DFT results

Q: What does hybrid DFT (HSE06) give for cubic lithium iodide?
A: The theoretical bandgap is 5.3 eV.
Experiment gives it a band gap of 6.1 eV (rock salt, mostly low-temperature values).